Computed values

At the LAK level, Li3SbS4 [I-43m] shows a mean electron effective mass of 1.35 m_e.
At the MACE-MPA-0 (machine-learned potential) level, CrMnS2 [Imm2] shows a volume of 16.1 Å³/atom.